Computed values

When a thin film exposing the (110) face of InPdPtY (about 12 Å thick) is calculated with HSE06, the calculated Eg is 0.0 eV.
We ran SCAN+rVV10 on NbNi2SeTe2 (P2_1/m) and found that its calculated Eg is 0.0 eV.